Simulation summary

formula & space group & system & theory & remark & E$_{form}$ [eV atom⁻¹] \\
\hline
KInTe$_{2}$ & I4/mcm & - & PET-MAD-S 1.6 (machine-learned potential) & - & -0.92 \\
Zn$_{5}$S$_{4}$Se & Imm2 & - & PET-MAD-S 1.6 (machine-learned potential) & - & -0.99 \\
GaBNP & Pmn2$_{1}$ & - & SCAN & doubtful: it includes the strain energy of another functional's geometry & -0.47 \\
Sb2S3 & R-3m & sheet, 1 layer & r2SCAN+D4 & doubtful: it includes the strain energy of another functional's geometry & -0.26 \\